Calculated properties

Crystal & Symmetry & System & Functional & Result \\
\hline
monoclinic Rh$_{2}$PtSn$_{4}$ & C2/m, monoclinic & (20-1) slab & DFT (r2SCAN) & surface formation energy 1.02 J/m² \\
Sr6N3Cl2F & P-3m1 & - & hybrid DFT (HSE06) & calculated bandgap energy 2.79 eV \\
trigonal GeTe$_{2}$ (germanium ditelluride) & P-3m1, trigonal & - & r2SCAN+rVV10 & cell volume per atom 27.1 Å³/atom \\
hexagonal RbYTe$_{2}$ & P6$_{3}$/mmc, hexagonal & - & an optimally tuned hybrid (PBE-based, with a spin-orbit correction) & calculated smallest vertical gap minus fundamental gap at the optimally tuned hybrid level 0.95 eV \\